Calculated properties

We ran r2SCAN+U on Co2Ac3LiO9 (P-3m1) and found that its conduction-band density-of-states effective mass is 2.1 mₑ, its conduction band effective density of states Nc at 300 K is 7.8e+19 per cm³, its separation between the lowest conduction band and the next one of the same spin is 0.34 eV, its effective mass (holes) is 3.4 mₑ, its density of states effective mass of holes is 6.2 mₑ and its valence band effective density of states Nv at 300 K is 3.9e+20 per cm³. When Al2TlKBr8 (R-3) is calculated with r2SCAN+rVV10, the distance between the nearest aluminum and bromine atoms is 2.29 angstrom, the distance between the nearest potassium and bromine atoms is 3.30 angstrom and the distance between the nearest thallium and bromine atoms is 3.58 angstrom.